Simulation summary

Crystal & Space group & System & Functional & Remark & Result \\
\hline
Rh$_2$AgSi(110) slab & P4/mmm, No. 123 & film 4.0 angstroms in thickness & DFT (r2SCAN) & - & surface energy γ 1.69 J/m² \\
Mg$_2$Ni$_3$As & P6$_3$/mmc, No. 194 & substitutional Ag impurity at the Mg site, 1 in every 12 substituted & rev-vdW-DF2 & doubtful: it includes the strain energy of another functional's geometry & substitution energy 0.68 eV \\
SrVZnF$_6$ & P312, No. 149 & neutral interstitial vanadium, 27-atom host supercell, chemical potentials taken from the elemental phases & hybrid DFT (HSE06) & doubtful: it includes the strain energy of another functional's geometry & formation enthalpy 1.87 eV \\
Ni3Sn-type Ti$_3$In & - & substitutional Pt impurity at the In site, 1 in every 6 substituted & PET-OMAD-S (machine-learned potential) & - & substitution energy -0.83 eV \\